Computed values

crystal & case & theory & remark & log10(A / s⁻¹) for the reaction from the adsorbed state at 250 °C & log10 k$_{fwd}$ (k$_{fwd}$ in s⁻¹, adsorbed reactant) at 250 °C \\
\hline
a-SiO$_2$ with a surface OH coverage of 4.1 per nm² & reaction Ru(tmm)(CO)3 → Ru(tmm)(CO)2* + CO (Ru(tmm)(CO)3 = tricarbonyl(trimethylenemethane)ruthenium) at a full inhibitor layer of butanoic acid (bound by nPrCOOH + OH* → C4H7O2* + H2O; 3.4 per nm²), less one molecule per cell,, surface cell area 1.45 nm², p = 10 Pa & transition-state theory on r²SCAN+rVV10 & not checked against measurements; an unconfirmed saddle; one patch of a glass that a learned potential made; the slab has a lower form; with estimated vibrations & 11.9 & -4.2 \\
clean (0001) facet of Ru & reaction [C3H8N]* + Hf(NMe2)4 → NMe2* + [C3H8N]Hf(NMe2)3* (Hf(NMe2)4 = tetrakis(dimethylamido)hafnium) at a full inhibitor layer of trimethylamine (bound by NMe3 → C3H8N* + ½ H2; 3.2 per nm²), surface cell area 1.57 nm², p = 10 Pa & transition-state theory on r²SCAN+rVV10 & not checked against measurements; from a constrained structure, not a true saddle; the true top may be higher; with estimated vibrations & 8.6 & -3.8 \\
clean (110) facet of W & reaction Ta(NtBu)(NMe2)3 → Ta(NtBu)(NMe2)2* + NMe2* (Ta(NtBu)(NMe2)3 = (tert-butylimido)tris(dimethylamido)tantalum) at a full inhibitor layer of aniline (bound by aniline → C6H6N* + ½ H2; 2.0 per nm²), surface cell area 1.48 nm², p = 10 Pa & transition-state theory on r²SCAN+rVV10 & not checked against measurements; with estimated vibrations & 9.1 & 4.7 \\